Calculated properties

1. clean InSb (110), reaction GaCl(g) → GaCl* (adsorption of a growth species), cell cross-section 1.80 nm² parallel to the surface: rev-vdW-DF2//r2SCAN+rVV10 (remark: not checked against measurements) energy of the adsorbed system relative to the separated surface and adsorbate -1.03 eV
2. one H2 molecule on free-standing monolayer h-BN with a triangular 16-atom hole (ten B and six N) whose 12 rim atoms are replaced by O, relaxed defect has inequivalent sides, one taken as the top: rev-vdW-DF2 on r2SCAN+rVV10 geometries (remark: r2SCAN+rVV10 missed its lab check on the few such cases measured) E_ads,phys (upper side, < 0 if bound) -0.053 eV
3. InN (0001̄) face covered with adsorbed hydrogen, reaction GaCl(g) → GaCl* (adsorption of a growth species), θ_H = 0.75 ML, cell area 1.30 nm²: rev-vdW-DF2//r2SCAN+rVV10 (remark: not checked against measurements) energy of the adsorbed system relative to the separated surface and adsorbate -1.47 eV
4. (111)A-oriented InP with a clean 2×2 surface, reaction Sb2(g) → Sb2* (adsorption of a growth species), cell cross-section 1.80 nm² parallel to the surface: r2SCAN+rVV10 (remark: not checked against measurements) energy of the adsorbed system relative to the separated surface and adsorbate -2.19 eV
5. F/Ti₅Si₃(0001) (Si–Ti-terminated surface), 2.1 fluorine atoms per square nanometre, energetically most favourable site: r2SCAN+rVV10 on rescaled rev-vdW-DF2 geometries (remark: the same calculation in rev-vdW-DF2 missed its lab check on pure metals; the slab may have a lower magnetic state; not fully relaxed) binding energy of F with respect to gaseous HF less half a H₂ molecule, negative if exothermic -2.84 eV
6. atomic B on the Si-terminated (112) surface of tetragonal WSi₂, 1.2 boron atoms per square nanometre, energetically most favourable site: BEEF-vdW on rescaled rev-vdW-DF2 geometries (remark: the same calculation in rev-vdW-DF2 missed its lab check on pure metals; metastable, as a structure with a displaced host atom lies lower) ΔE_B = E(B*) + (3/2) E(H₂, gas) − E(*) − E(BH₃, gas) 0.31 eV
7. clean InAs (110), reaction InCH3(g) → InCH3* (adsorption of a growth species), cell cross-section 1.57 nm² parallel to the surface: r2SCAN+rVV10 (remark: not checked against measurements) energy of the adsorbed system relative to the separated surface and adsorbate -1.81 eV
8. one NO molecule on free-standing graphene with a six-atom hole (one ring) whose 6 rim atoms are replaced by N: HSE06-D3(BJ) on r2SCAN+rVV10 geometries (remark: r2SCAN+rVV10 missed its lab check on the few such cases measured; may not be converged) physisorption energy (negative if bound) -0.030 eV
9. Ar (one atom) on suspended Stone-Wales-defective graphene: HSE06-D3(BJ) on r2SCAN+rVV10 geometries (remark: r2SCAN+rVV10 missed its lab check on the few such cases measured) physisorption energy (negative if bound) -0.104 eV
10. clean GaSb (110), reaction GaCl(g) → GaCl* (adsorption of a growth species), cell cross-section 1.58 nm² parallel to the surface: ωB97M-V//r2SCAN+rVV10 (remark: not checked against measurements) energy of the adsorbed system relative to the separated surface and adsorbate -1.07 eV
11. silicon atom adsorbed on the Al termination of Al₃Ti(110), 1.4 silicon atoms per square nanometre, energetically most favourable site: rev-vdW-DF2 (remark: this method missed its lab check on pure metals; metastable, as a structure with a displaced host atom lies lower) binding energy of Si relative to bulk Si, negative if exothermic -0.01 eV
12. clean GaAs (110), reaction GaCl(g) → GaCl* (adsorption of a growth species), cell cross-section 1.35 nm² parallel to the surface: RPBE//r2SCAN+rVV10 (remark: not checked against measurements) energy of the adsorbed system relative to the separated surface and adsorbate -0.42 eV
13. atomic B on the Co/Si-terminated CoSi2(110) surface, 1.2 B atoms/nm², most stable site: rev-vdW-DF2 (remark: this method missed its lab check on pure metals) ΔE_B = E(B*) + (3/2) E(H₂, gas) − E(*) − E(BH₃, gas) -0.21 eV
14. H/Mo(111), 1.9 hydrogen atoms per square nanometre, energetically most favourable site: r2SCAN+rVV10 on rescaled rev-vdW-DF2 geometries (remark: the same calculation in rev-vdW-DF2 missed its lab check on pure metals) ΔE_ads for ½ H₂(g) + * → H* (negative if exothermic) -0.70 eV